Calculated properties

[DFT-HSE06] beta-UCdO4, neutral antisite uranium on the cadmium sublattice (U(Cd)), 24-atom cell (remark: doubtful): calculated largest energy gap near the Fermi level = 1.293 eV